Computed values

With TASK, we obtain for interstitial O near the interface of amorphous SiO2 on amorphous InGaZnO4 (1.7 Å into the amorphous InGaZnO4 from interface 2, bonded to 1 O at charge +2, bonded to 1 Ga + 1 In + 1 Zn at charge -2) (remark: one site in one model; a metastable level in HSE06; not converged with the cell's size; the same calculation in HSE06 missed its lab check) a transition level above valence band of amorphous InGaZnO4 (0/-1) of 1.29 eV.
With r2SCAN, we obtain for V_O + N near the interface of a-Al2O3 on a-InGaZnO4 (0.6 Å into the a-Al2O3 from interface 1) (remark: one site in one model; a metastable level in HSE06; the glass itself may hold the carrier; the same calculation in HSE06 missed its lab check) a transition level above valence band of amorphous InGaZnO4 (0/-1) of 0.89 eV.